Simulation summary

La3InAl2 in P-3m1 by r2SCAN meta-GGA => calculated band gap 0.00 eV
LaNiPdSn2 in P4/nmm by r2SCAN meta-GGA => states at the Fermi level 0.56 per eV per atom
HfMoCr in Imma by r2SCAN meta-GGA => elastic constant (C44) 64.5 GPa, elastic constant (C55) 59.4 GPa, elastic constant (C66) 56.1 GPa
Rb2PuO2Br4 in C2/m by r2SCAN+U => quadrupole coupling size (O) 1.47 MHz, highest NQR line (O) 0.441 MHz, field gradient Vzz (Br) 11.9 ×10²¹ V/m², field gradient's asymmetry (Br) 0.85, quadrupole coupling size (Br) 88.9 MHz, highest NQR line (Br) 49.5 MHz
Hf6CoP2 in P-62m by r2SCAN meta-GGA => resistivity times mean free path along worst axis 40.1 ×10⁻¹⁶ Ω m²
La2Ir4Ga3Ge in P-4m2 by r2SCAN meta-GGA => electrons per atom (filled shells, Ge 4p) 2.6, band centre from the Fermi level (filled shells, Ge 4p) -3.88 eV
AgBiIn4Se8 in R3m by r2SCAN+rVV10 => field gradient Vzz (Ag) -2.66 ×10²¹ V/m², field gradient's asymmetry (Ag) 0.00, field gradient Vzz (Bi) -5.97 ×10²¹ V/m², field gradient's asymmetry (Bi) 0.00, quadrupole coupling size (Bi) 61.0 MHz, highest NQR line (Bi) 10.2 MHz
U2As in P2_1/m by r2SCAN meta-GGA => volume 21.9 Å³ per atom
CuAu4Zn2Sn in R-3m by r2SCAN meta-GGA => absorption of a small sphere in water (400 to 700 nm) 15 μm²/μm³, absorption of a small sphere in water (700 to 1350 nm) 1.5 μm²/μm³
Zr5Pb3Se in P63/mcm by r2SCAN meta-GGA => electrons per atom (filled shells, Zr 4d) 3.1, band centre from the Fermi level (filled shells, Zr 4d) -2.03 eV, electrons per atom (filled shells, Pb 6s) 1.4, band centre from the Fermi level (filled shells, Pb 6s) -9.45 eV, electrons per atom (filled shells, Pb 6p) 3.0, band centre from the Fermi level (filled shells, Pb 6p) -2.78 eV
Cu2Mg7O9 in P-1 by r2SCAN meta-GGA => distance to the next valence band of its spin 0.50 eV
CsCdScSe3 in P2_1/m by r2SCAN+rVV10 => field gradient Vzz (Cs) -4.90 ×10²¹ V/m², field gradient's asymmetry (Cs) 1, quadrupole coupling size (Cs) 0.407 MHz, highest NQR line (Cs) 0.078 MHz, field gradient Vzz (Cd) -4.87 ×10²¹ V/m², field gradient's asymmetry (Cd) 0.39
C16H13BrN2O5Pd in P-1 by r2SCAN+rVV10 => nearest neighbours (H–C) 1.07 Å, nearest neighbours (C–O) 1.22 Å, nearest neighbours (N–C) 1.32 Å, nearest neighbours (C–C) 1.36 Å, nearest neighbours (Pd–C) 1.94 Å, nearest neighbours (Pd–Br) 2.55 Å
Cs3FeBr5 in I4/mcm by r2SCAN+U+rVV10 => mean Bader charge (Cs) 0.84 e, mean Bader charge (Fe) 1.18 e, mean Bader charge (Br) -0.74 e
Ba2AgGa3Ge4 in P-4m2 by r2SCAN meta-GGA => absorption of a small sphere in water (400 to 700 nm) 13 μm²/μm³, absorption of a small sphere in water (700 to 1350 nm) 5.6 μm²/μm³
Ca2BiScO6 in P21/c by r2SCAN meta-GGA => elastic constant (C11) 237 GPa, elastic constant (C12) 107 GPa, elastic constant (C13) 84.2 GPa, elastic constant (C22) 276 GPa, elastic constant (C23) 84.5 GPa, elastic constant (C33) 252 GPa
BaMn(PO4)F2 in P2_1/c by r2SCAN+U => bulk over shear modulus 2.96, longitudinal sound speed 4.90 km/s, transverse sound speed 2.37 km/s, mean sound speed 2.66 km/s, Debye temperature 335 K, minimum lattice thermal conductivity 0.96 W/(m K)
YZrCu4 in Pmmm by r2SCAN meta-GGA => mean Bader basin volume (Y) 14.9 Å³, mean Bader basin volume (Zr) 15.1 Å³, mean Bader basin volume (Cu) 17.3 Å³
Ti5Ga2Sb in I4/mcm by r2SCAN meta-GGA => net magnetic moment 0.24 μB per atom
Y3Al3Si in Imm2 by r2SCAN meta-GGA => log moment slope with log volume -0.74, hydrostatic bulk modulus 70.5 GPa
TiMn2Ir3 in Cmmm by r2SCAN meta-GGA => mean Bader basin volume (Ti) 8.4 Å³, mean Bader basin volume (Mn) 9.7 Å³, mean Bader basin volume (Ir) 19.5 Å³
Na4IrO4 in I4/m by r2SCAN meta-GGA => distance to the next valence band of its spin 0.50 eV
La5Pt2 in C2/c by r2SCAN meta-GGA => formation energy -0.79 eV per atom
BaPdScSe3 in P2_1/m by r2SCAN+rVV10 => volume 25.0 Å³ per atom
TiAs2Te6 in C2/m by r2SCAN+rVV10 => mean Bader charge (Ti) 1.48 e, mean Bader charge (As) 0.16 e, mean Bader charge (Te) -0.30 e
TaMoB4 in Immm by r2SCAN meta-GGA (remark: metallic, and in good metals electrons carry most of the heat) => bulk over shear modulus 1.72, longitudinal sound speed 7.52 km/s, transverse sound speed 4.31 km/s, mean sound speed 4.78 km/s, Debye temperature 687 K, minimum lattice thermal conductivity 2.1 W/(m K)
YVSe4 in P-1 by r2SCAN+rVV10 => hole mass (at 15° from [11−1]) 1.4 m_e, hole mass (at 21° from [1−1−1]) 1.8 m_e, hole mass (at 19° from [101]) 2.2 m_e
Ag3MgF6 in P2_1/c by r2SCAN meta-GGA => electrons per atom (filled shells, Ag 4d) 9.7, band centre from the valence band top (filled shells, Ag 4d) -1.42 eV, electrons per atom (filled shells, F 2p) 5.7, band centre from the valence band top (filled shells, F 2p) -3.83 eV
CsNiIrF6 in Imma by r2SCAN+U => nearest neighbours (Ni–F) 1.97 Å, nearest neighbours (Ir–F) 2.00 Å, nearest neighbours (Cs–F) 3.09 Å
CsScP2S7 in C2 by r2SCAN + spin-orbit coupling => valence spin splitting 0.00 meV, conduction spin splitting 0.00 meV
RhGe4 in P3_121 by r2SCAN meta-GGA => permittivity at 633 nm (ε1) 14, permittivity at 633 nm (ε2) 37
EuBr3·6H2O in P2/c, 151Eu Mössbauer spectrum by r2SCAN+rVV10 => isomer shift against EuF3 (Eu) 0.7 mm/s